Simulation summary

When CoPt [Imm2, orthorhombic] is calculated with MACE-MPA-0 (machine-learned potential), the compression modulus is 239 GPa.
When Ga$_2$ScAlO$_6$ [R3, rhombohedral] is calculated with DFT (PBE), the heat of formation is -2.5 eV atom⁻¹.
When ZrTiSi$_4$ [C2/m, monoclinic] (-0.8% equibiaxial strain in (100)) is calculated with vdW-DF-cx, the mean density of states in a window of roughly ±0.4 eV centred on E$_F$ is 0.260 states/eV per atom.
When TiPtS$_4$ [P2/m, monoclinic] is calculated with DFT-LDA, the volume per atom is 17 Å3/atom.
We ran DFT (PBEsol) on Be$_2$Os [P6$_3$/mmc, hexagonal] and found that its theoretical density is 12.12 g/cm³, its average nearest-neighbour interatomic distance is 2.264 angstrom, its a-axis lattice constant is 4.336 angstrom, its c lattice constant is 7.010 angstrom and its average nearest-neighbor distance at the 16-coordinate Os site is 2.560 angstrom.
When WRuO$_4$ [Cmmm, orthorhombic] ((010) plane strained biaxially by -3%, remaining dimensions unchanged) is calculated with r2SCAN meta-GGA, the mean density of states in a window of roughly ±0.2 eV centred on E$_F$ is 0.384 states/eV per atom.
We ran DFT (PBE) on KLuHf$_2$O$_6$ [Pmm2, orthorhombic] and found that its electron band mass is 0.56 m_e.
We ran HSE06 hybrid DFT on Al$_2$SbBi [R3m, rhombohedral] and found that its calculated minimum direct band gap is 1.168 eV.
When TiCo2Ni [R-3m] is calculated with DFT (PBE), the calculated k-mesh bandgap (can be wider than the actual bandgap, values under 0.1 eV given as 0) is 0.00 eV.
We ran DFT (PBE) on HfTi$_3$Si$_4$ [Pm, monoclinic] and found that its minimum first-shell distance around Ti is 2.569 angstrom and its maximum first-shell Ti–neighbour separation r$_{max}$ is 2.844 angstrom.
When HfSnO$_4$ [P$\bar{4}$m2, tetragonal] is calculated with r2SCANh, the calculated minimum direct band gap is 3.531 eV.
When HgZnSSe [P3m1, trigonal] is calculated with DFT (PBEsol), the volume per atom is 24 Å3/atom.
When TiRu$_2$IrO$_8$ [Pmmm, orthorhombic] is calculated with DFT (PBE), the net spin moment is 0.0 μB per atom.
We ran PBE+D3(BJ) on Mo3ReS5Se3 [Pm] (+2% uniaxial strain along [010], other dimensions held) (remark: doubtful) and found that its mean density of states in a window of roughly ±0.4 eV centred on E$_F$ is 0.282 states/eV per atom.
When LuTaO$_4$ [I4$_1$md, tetragonal] is calculated with r2SCAN meta-GGA, the electron band mass is 2.58 m_e.
When ScAu$_2$ [I4/mmm, tetragonal] is calculated with DFT (PBEsol), the mean density of states in a window of roughly ±0.2 eV centred on E$_F$ is 0.354 states/eV per atom, the mean Fermi speed is 5.750 10⁵ m/s, the ħω_p (directional average) is 4.541 eV, the in-plane Drude plasma frequency is 4.739 eV, the ω$_p$ ∥ c is 4.117 eV and the orientation-averaged ρλ product is 16.14 10⁻¹⁶ Ω m².
When c-HfO$_2$ is calculated with r2SCAN+SOC, the electron band mass is 0.87 m_e.
We ran DFT (PBE) on ZrSiN$_2$O [P2$_1$, monoclinic] and found that its heat of formation is -1.8 eV atom⁻¹.
We ran PET-OMAD-S (machine-learned potential) on Zn$_2$HgSeTe$_2$ [I$\bar{4}$m2, tetragonal] and found that its heat of formation is -0.4 eV atom⁻¹.
When LaAlO3 [Imma] (+1.2% biaxial strain in the (001) plane) is calculated with r2SCAN meta-GGA, the electron band mass is 0.63 m_e.
We ran revPBE+D3(BJ) on AgAlOSe [Pmm2, orthorhombic] and found that its mean density of states in a window of roughly ±0.2 eV centred on E$_F$ is 0.122 states/eV per atom.
We ran DFT (PBEsol) on Fe$_2$PtPd [Cmmm, orthorhombic] (under 4 GPa pressure) and found that its volume per atom is 13 Å3/atom.
We ran r2SCAN+D3(BJ) on Ta$_2$NbVO$_{10}$ [Amm2, orthorhombic] (remark: doubtful: it includes the strain energy of another functional's geometry) and found that its heat of formation is -2.7 eV atom⁻¹.
We ran DFT (PBE) on Si3Ge3N8 [Pm] (+4.5% shear strain between [100] and [010]) and found that its average nearest-neighbour interatomic distance is 1.771 angstrom, its minimum first-shell distance around Ge is 1.823 angstrom and its maximum first-shell Ge–neighbour separation r$_{max}$ is 1.870 angstrom.
As measured, Fe (Im-3m) has a bulk modulus of 169.8 GPa (293 K, soft). When bcc Fe [Im-3m] is calculated with LAK (remark: doubtful), the compression modulus is 152 GPa.
When Bi$_2$TeSe [P3m1, trigonal] is calculated with PBE+D3(BJ), the a-axis lattice constant is 4.321 angstrom, the c lattice constant is 23.12 angstrom, the theoretical density is 8.323 g/cm³, the average nearest-neighbour interatomic distance is 3.016 angstrom, the minimum first-shell distance around Bi is 2.897 angstrom and the maximum first-shell Bi–neighbour separation r$_{max}$ is 3.363 angstrom.
When MnFeCo$_2$Ni$_4$ [Pmm2, orthorhombic] (+0.75% equibiaxial strain in (001)) is calculated with DFT (PBEsol), the net spin moment is 1.3 μB per atom.
When Ta$_3$SiC$_4$ [P$\bar{4}$3m, cubic] (+1% uniaxial deformation along [001]) is calculated with r2SCAN meta-GGA, the mean density of states in a window of roughly ±0.2 eV centred on E$_F$ is 0.496 states/eV per atom, the ΔE vs. the undeformed cell is 0.717 meV/atom and the σ$_{uniaxial}$ (tensile > 0) is 1.792 GPa.
We ran DFT (PBEsol) on TaWMo$_3$P$_5$ [P3m1, trigonal] (-0.8% equibiaxial strain in (10$\bar{1}$0)) and found that its volume per atom is 14 Å3/atom.
We ran DFT (PBE) on ScNiSi [Pnma] and found that its net spin moment is 0.0 μB per atom.
We ran r2SCAN meta-GGA on Au [Im$\bar{3}$m, cubic] and found that its mean density of states in a window of roughly ±0.2 eV centred on E$_F$ is 0.273 states/eV per atom, its mean Fermi speed is 14.64 10⁵ m/s, its C$_{11}$ is 143.8 GPa, its C$_{12}$ is 153.4 GPa and its C$_{44}$ is 54.52 GPa.
When Cs$_2$PdF$_6$ [Fm$\bar{3}$m, cubic] (+2% uniaxial deformation along [111]) is calculated with WC (remark: doubtful), the directional harmonic mean hole mass ⟨1/m$_h$*⟩⁻¹ is 4.243 m_e.